Calculated properties

| Crystal | Symmetry | Functional | Curie point [K] | Mean-field transition temperature TMF [K] | Paramagnetic Curie–Weiss temperature [K] | Energy width of the spin-wave spectrum [meV] |
|---|---|---|---|---|---|---|
| VRh2Pt3 | Fddd, No. 70 | DFT-r2SCAN | 177 | 196 | 196 | 120 |